Simulation summary

According to LAK on r2SCAN geometries, a Ga atom (bonded to 4 O; 3.61 Å from the defect) at interstitial H (charge -1; as H on metal; nearest metals Zn at 1.6 Å, Zn at 1.7 Å, Zn at 3.0 Å, Ga at 3.1 Å and Zn at 3.2 Å) in amorphous-phase InGaZnO4 (remark: such values missed their lab check; a learned potential made the glass; usually not the lowest form at this charge) has a ⁷¹Ga quadrupolar coupling constant C_Q of -15.4 MHz.